DFT results

crystal  space group  case  method  remark  result
Na2CoSnO4  Pc  -  PBE+U  -  lattice constant a 5.563 Å; lattice constant b 5.948 Å; lattice constant c 9.216 Å; β of the conventional cell 126.9 °
Pd4 Se1  P-42<sub>1</sub>c  uniaxial strain ∥ [001]: +1.5%, transverse dimensions constant  PBEsol  -  density of states within about 0.2 eV of the Fermi level 0.468 states/eV per atom; energy relative to the unstrained cell 1.738 meV/atom; uniaxial stress, positive in tension 2.831 GPa
NiZnSe2  R-3m  -  PET-OMat-S (machine-learned potential)  without LO-TO splitting  highest zone-center phonon frequency 203 cm⁻¹
alpha-quartz SiO2  P3121  +3% biaxial strain in the (11-20) plane  non-SCC DFTB (tight binding)  -  energy relative to the unstrained cell 5.324 meV/atom; mean in-plane stress, positive in tension 2.237 GPa